DFT results

Within PET-OMAD-S (machine-learned potential), Pt4ZnIn2Ga (space group Fmm2) (remark: doubtful: the cell and its end members may not have kept one structure) is found to have a formation energy referenced to the I4/mmm phases of Pt4Zn3Ga and Pt4In3Ga of 32.95 meV atom⁻¹.